PET-OMat-S (machine-learned potential) gives Fe substituting for Co (next to 8 Co and 4 Nb) in NiCo₅NbTa (space group #123) (1 in every 20 substituted) a substitution energy of 0.28 eV.
r²SCAN predicts that Mg substituting for W in WRh3 (space group P63/mmc) (1 in 6) has a substitution energy of -0.32 eV.
r²SCAN gives F substituting for N in AlTi₂N (space group #194) (1 in every 8 substituted) a substitution energy of 1.03 eV.
MACE-MPA-0 (machine-learned potential) predicts that Sr substituting for La (3-fold site) in Pt₂La₇Te₂ (space group #44) (1 in every 21 substituted) has a substitution energy of 0.21 eV.